Computed values

YTaN2 in Pnma / MVS / average DOS within approximately ±0.4 eV of the Fermi level 0.172 states/eV per atom
ordered Si0.5Ge0.5N2 in P21/c, monoclinic / DFT-PBEsol / volume per atom 7.9 Å³ per atom